Calculated properties

isolated slab with 2 metal-atom layers built from bulk ferroelectric Pca21 HfO₂ in the (001) orientation, polar axis c, with 1 × (OH⁻ added on the positive face and H⁺ added on the negative face) per 26 Å² cell by HSE06 on r²SCAN+rVV10 geometries (remark: not checked against measurements; sensitive to the arrangement of H) → vacuum level at the polarization's positive face minus that at its negative face 0.30 eV
isolated slab with 2 metal-atom layers built from bulk ferroelectric Pca21 Hf₀.₅Zr₀.₅O₂ in the (111) orientation, polar axis c, Hf and Zr in alternate planes, with 4 H2O taken up on each face per 45 Å² cell by LDA on r²SCAN+rVV10 geometries (remark: not checked against measurements; some molecules are loosely bound and turn easily; sensitive to the arrangement of H) → vacuum level at the polarization's positive face minus that at its negative face -0.22 eV
a free-standing (101) film of 8 cation layers cut from polar orthorhombic (Pca21) ZrO2, polar axis c, with 3 HCl taken up on each face per 37 Å² cell by r²SCAN+rVV10 (remark: not checked against measurements; it may have no barrier to the lower form; sensitive to the arrangement of H; only metastable) → vacuum level at the polarization's positive face minus that at its negative face -0.38 eV, change in ionisation energy from the bare film (from the bulk band edge, mean of both faces) 2.02 eV